When disorder due to antisite defects in Al3Nb in I4/mmm (D022 structure, long-range order parameter 0.89, where 1 is ordered and 0 random, atoms at rest, averaged over directions) is calculated with r²SCAN + Kubo-Greenwood on PBEsol geometries (remark: not checked against measurements; the true value may be far higher, owing to localization; the host has few or slow carriers, so it may be off severalfold), the ρ0 is 366 μΩ cm.
When the gas-phase dissociative ionization e⁻ + B(NMe2) → B⁺ + NMe2 + 2 e⁻ is calculated with CCSD(T)//ωB97X-D3(BJ) (remark: not checked against measurements), the thermodynamic threshold (T = 0 K) is 13.37 eV.
We ran rev-vdW-DF2 on Cu(CH3N(CH3)CH2C(CH3)O)* on Cu(111) and found that its adsorbate net charge from Bader charge analysis is 0.30 e, its adsorption-induced work function change at a coverage of one adsorbate per 0.9 nm² is -1.95 eV and its wavenumber of the stiffest harmonic adsorbate mode is 3054 cm-1.
When an O atom (bonded to 3 Ga; 2.82 Å from the defect) at interstitial H (charge -1; as H on metal; nearest metals Ga at 1.6 Å, Ga at 2.3 Å, Zn at 2.6 Å, Zn at 3.1 Å and Zn at 3.3 Å) in amorphous indium gallium zinc oxide with an atomic ratio of In:Ga:Zn = 1:3:6 is calculated with r2SCAN meta-GGA (remark: such values missed their lab check; a learned potential made the glass; usually not the lowest form at this charge), the ¹⁷O quadrupolar coupling constant C_Q is 5.48 MHz and the ηQ is 0.49.
We ran HSE06 on r²SCAN+rVV10 geometries on t-HfO2 (space group P42/nmc) co-doped with 12.5% Y and 6.25% Ce on cation sites plus 3.12% compensating V_O per O site (stress-free, one quasi-random Hf26Y4Ce2O62 cell) (remark: not checked against measurements; the tetragonal cell is distorted, and is tetragonal only on average) and found that its computed VBM–CBM gap (counting any defect levels) is 3.62 eV.
We ran r2SCAN meta-GGA on Si in Fd-3m (in compression along [111], other stresses relaxed) and found that its ε_trans along [1-10] at ε_axial = −21% is 4.8 % and its ε_trans along [1-10] at ε_axial = −22% is 5.2 %.
When one H2O molecule in amorphous-phase ZrO2 (at one cell's lowest site, centred 2.12 Å from the nearest atom of the undisturbed glass, closest contact H to O 1.31 Å) is calculated with r²SCAN on r²SCAN+rVV10 geometries (remark: not checked against measurements; a learned potential made the glass; bonds of the glass change; for the intact gas, which may also react with the glass), the solution energy (relative to the free gas, negative if bound) is -0.72 eV.
We ran r²SCAN+rVV10 on a surface O atom (bonded to 2 H and Hf; donating an H bond to O; 0.1 Å above the adsorbate-free surface's top heavy atom) beside reacted ZrCl4 (split into Cl3Zr (on Hf and O) and Cl (on Hf)) on hydroxylated monoclinic HfO2(-111) surface (2.3 terminal OH/nm², 2.3 bridging OH/nm²) (coverage 0.76 per nm²) (remark: other products may be lower) and found that its O-H bond length (min) is 0.96 Å, its largest bonded O–H distance is 1.00 Å, its length of the O–Hf bond is 2.25 Å and its d(H···O) of the donated H-bond is 1.67 Å.
We ran rev-vdW-DF2 on r²SCAN+rVV10 geometries on one O2 molecule on free-standing monolayer 1H-MoS2 with one S vacancy in the upper face (remark: r2SCAN+rVV10 missed its lab check on the few such cases measured; bonds of the sheet break open; one such state, which may not be the lowest) and found that its energy relative to the free gas (dissociated and chemisorbed) is -3.60 eV.
When gaseous COF2⁻ (doublet, anion of: carbonyl fluoride) is calculated with ωB97X-D3(BJ), the vibrational wavenumber in the harmonic approximation (mode 1 out of 6, lowest first) is 435 cm-1, the vibrational wavenumber in the harmonic approximation (mode 2 out of 6, lowest first) is 458 cm-1, the vibrational wavenumber in the harmonic approximation (mode 3 out of 6, lowest first) is 636 cm-1, the vibrational wavenumber in the harmonic approximation (mode 4 out of 6, lowest first) is 789 cm-1, the vibrational wavenumber in the harmonic approximation (mode 5 out of 6, lowest first) is 818 cm-1 and the vibrational wavenumber in the harmonic approximation (mode 6 out of 6, lowest first) is 1597 cm-1.
We ran transition-state theory on rev-vdW-DF2//r²SCAN+rVV10 on the reaction Ru(tmm)(CO)3 → Ru(tmm)(CO)2* + CO* (Ru(tmm)(CO)3 = tricarbonyl(trimethylenemethane)ruthenium) at a full inhibitor layer of trimethylamine (bound by NMe3 → C3H8N* + ½ H2; 3.2 per nm²), less one molecule per cell, on bare Ru(0001) (1.57 nm² cell, gas at 10 Pa) (remark: not checked against measurements; from a constrained structure, not a true saddle; the inhibitors move aside, over an unknown barrier; the top may be a constrained point on the way into the layer; with estimated vibrations) and found that its log10 of the rate constant from the adsorbed state in s⁻¹ at 250 °C is 6.1.
When EtOH adsorbed on θ-TaN(0001), with a full layer of NH in the places of the next N (coverage 1.12 per nm², intact) is calculated with r²SCAN+rVV10 (remark: an idealized termination), the Q_Bader(adsorbate), net is -0.03 e and the change in surface work function due to the adsorbate is 0.37 eV.
We ran r²SCAN+rVV10 on a shorted capacitor of wurtzite Al0.67Sc0.33N (0001) between Si-ended NiSi2(111) electrodes (8 cation planes thick, ordered alloy with zigzag chains of the rarer cation, fluorite-type NiSi2 strained to fit the film, abrupt single-domain model, at the interface that the polarization points away from) (remark: not checked against measurements) and found that its number of contacts per unit area between film N and electrode Si atoms is 8.4 per nm², its d_min(N_film–Si_electrode) is 1.79 Å, its average N–Si contact length (N in the film, Si in the electrode) is 1.83 Å, its number of contacts per unit area between film Al and electrode Si atoms is 1.2 per nm², its d_min(Al_film–Si_electrode) is 2.72 Å and its average Al–Si contact length (Al in the film, Si in the electrode) is 2.72 Å.
When a 4-layer stack of InSe in AbbA CaaC AccA CaaC stacking (sites lettered from the bottom, anions in capitals) is calculated with DFT-LDA (remark: not checked against measurements), the absolute VBM position (referenced to the vacuum above) is -5.575 eV and the CBM energy referenced to the top-surface vacuum level is -4.862 eV.
We ran harmonic transition-state theory on RPBE//rev-vdW-DF2 on the reaction Al(Me-amd)I2* → AlI2* + Me-amd* on Al/Ni-terminated NiAl(110) (Me-amd: N,N'-dimethylacetamidinate) and found that its log10 of the backward rate constant in site⁻¹ s⁻¹ at 300 °C and unit coverages is 7.1 and its log10 of the reactive uptake coefficient per gas-surface collision at T = 300 °C is -14.4.
When N on O's site in cubic Y2O3 in Ia-3 (charge +3, spin 1, about C1 symmetry, nucleus: Y with 5 O at 2.15 to 2.30 Å and 1 N at 2.72 Å, 2.72 Å from the atom with the most spin) is calculated with HSE06 hybrid DFT (remark: this charge is never the stable one; the isotropic part lacks core polarization), the smallest-magnitude principal component of A(⁸⁹Y) is -0.59 MHz, the ⁸⁹Y hyperfine A-tensor eigenvalue of second-largest magnitude is -0.63 MHz and the ⁸⁹Y principal hyperfine coupling constant (largest in magnitude) is -3.54 MHz.
When a substitutional nitrogen impurity (N_O) in an amorphous oxide of In and Zn in the atomic ratio 1:2 (at an O site originally bonded to Zn at 1.88 Å, Zn at 1.92 Å, Zn at 1.94 Å, Zn at 2.12 Å) is calculated with r2SCAN meta-GGA (remark: a learned potential made the glass; not checked against measurements, and a related check on crystals missed; the RPA puts such levels lower in energy; one site in one model; in a larger cell the conduction band may take its electrons), the transition level (+/-) below Ec is 0.22 eV.
When B2 ScAl in Pm-3m is calculated with LAK (remark: not checked against measurements), the ρ₀ × λ, isotropic constant electron mean free path is 20.1 ×10⁻¹⁶ Ω m².
When the C/Pd(111) penetration TS (1.7 C atoms/nm², between its most stable site on the surface and that up to 2.15 Å deep) is calculated with rev-vdW-DF2, the frequency ν of the softer of the two C vibrations perpendicular to the diffusion path, host held fixed is 761 cm-1 and the wavenumber ν̃ of the higher of two localised C modes across the path in a static lattice is 763 cm-1.
We ran transition-state theory with Eckart tunneling on ωB97M-V//ωB97X-D3(BJ) on the gas-phase reaction HfCpCl3 + cyclo[NHSiH2NHSiH2] → Hf(cyclo[NSiH2NHSiH2])Cl3 + CpH (second reactant: a molecular model of a silazane ring of two Si; surface modeled: silicon nitride) (remark: not checked against measurements; a structure keeps a stray imaginary mode) and found that its log₁₀ of the rate coefficient in cm³ molecule⁻¹ s⁻¹ at 100 °C in the high-pressure limit is -31.4, its log₁₀ of the rate coefficient in cm³ molecule⁻¹ s⁻¹ at 200 °C in the high-pressure limit is -28.2, its log₁₀ of the rate coefficient in cm³ molecule⁻¹ s⁻¹ at 300 °C in the high-pressure limit is -26.0 and its log₁₀ of the rate coefficient in cm³ molecule⁻¹ s⁻¹ at 400 °C in the high-pressure limit is -24.5.
We ran HSE06 on r²SCAN geometries on an O atom (bonded to 1 In, 1 Ga and 2 Zn; 3.13 Å from the defect) at an O vacancy holding one H (charge -1; as H on metal; the missing O was bonded to 2 In and 2 Zn; nearest metals Zn at 1.5 Å, In at 2.1 Å, In at 2.2 Å, Zn at 2.4 Å and In at 3.4 Å) in amorphous indium gallium zinc oxide with an atomic ratio of In:Ga:Zn = 2:1:1 (remark: such values missed their lab check; a learned potential made the glass; it may ionize in a larger cell; metals trap two of the electrons, and in HSE06 such forms are almost never as stable as charge +1) and found that its ¹⁷O quadrupolar coupling constant C_Q is -2.03 MHz.
We ran r²SCAN + Boltzmann transport on single C adsorbate per surface cell on the (010) surface of MnP-type PtSi (134 Å² surface cell) (remark: this method missed its lab check on pure metals) and found that its non-specularity 1 − p of electron scattering (0 if specular) is 0.751, its thickness-normalized surface resistivity contribution, Δρ·t per surface, thick film, current-direction average is 21.87 μΩ cm nm, its resistivity increase due to surface scattering times film thickness, per surface, for thick films carrying current along [100] is 23.36 μΩ cm nm, its resistivity increase due to surface scattering times film thickness, per surface, for thick films carrying current along [001] is 20.35 μΩ cm nm, its σd (diffuse scattering, per defect) is 59.4 Å² and its defect-induced increase in the resistivity-thickness product, scaled to a defect density of 1 nm⁻² is 17.30 μΩ cm nm.
When the point defect W(Al) in TiAl3 in I4/mmm (the lowest of the inequivalent sites, rich limits set by the pure elements or spontaneous vacancies, ignoring other compounds) is calculated with RPBE on r²SCAN geometries (remark: not checked against measurements), the solution energy of W under Ti-rich conditions, relative to bulk W is 0.70 eV and the solution energy of W under Al-rich conditions, relative to bulk W is 1.22 eV.
We ran ωB97M-V//ωB97X-D3(BJ) on the reaction Ni(CO)3(PF3)⁺(g) → Ni(CO)2(PF3)⁺(g) + CO(g) (remark: not checked against measurements; far from the other functionals; the double hybrid and the other functionals disagree) and found that its ΔE of dissociation at 0 K is 0.83 eV.